Calculated properties

HfInS2 [R-3m]
functional: DFT (PBEsol)
enthalpy of formation: -1.17 eV per atom

B4NP2Sb [Pmm2]
functional: DFT (r2SCAN)
enthalpy of formation: 0.08 eV per atom

Ti3Sb4 [I4/mmm]
functional: vdW-DF3-opt1
remark: doubtful: it includes the strain energy of another functional's geometry
enthalpy of formation: -0.36 eV per atom

MgCu2Zn3O6 [P31m]
functional: DFT (PBEsol)
enthalpy of formation: -1.27 eV per atom

Cs2In3I2Br3 [C2/m]
functional: DFT (PBEsol)
enthalpy of formation: -1.08 eV per atom

Fe3NiSi4 [R3]
functional: DFT (PBEsol)
enthalpy of formation: -0.64 eV per atom

C26H26I2N2S3 [P-1]
functional: r2SCAN+D3(BJ)
remark: doubtful: it includes the strain energy of another functional's geometry
enthalpy of formation: -0.05 eV per atom

Si3NbHf2N6 [P3m1]
functional: hybrid DFT (HSE06)
remark: doubtful: it includes the strain energy of another functional's geometry
enthalpy of formation: -0.72 eV per atom